Simulation summary

| compound | case | method | remark | result |
|---|---|---|---|---|
| hydrogen-terminated silicon (111) with one Si-H bond per top-layer atom | etch step (*Si)GeF3 + HCl(g) → *SiH + GeClF3(g) (HCl breaking the last Ge-Si back bond), 1.15 nm² cell | HSE06-D3(BJ)//r2SCAN+rVV10 | not checked against measurements | binding energy of the reactant to the surface (negative if bound) -0.28 eV; ΔE (separated reactants → separated products) 0.34 eV; reaction energy from separated reactants to adsorbed products 0.05 eV; E_des of the gaseous product 0.29 eV |
| (101)-oriented α-cristobalite SiO₂ with 4.9 single surface silanol groups per square nanometer | etch step (*O)3Si(NH2) + H2O(g) → (*O)3Si(OH) + NH3(g) (H2O replacing NH2), 1.63 nm² cell | HSE06-D3(BJ)//r2SCAN+rVV10 | not checked against measurements | binding energy of the reactant to the surface (negative if bound) -0.72 eV; ΔE (separated reactants → separated products) -0.27 eV; net energy change from separated reactants to separated products at the best site located -0.34 eV; reaction energy from separated reactants to adsorbed products -0.56 eV; E_des of the gaseous product 0.29 eV |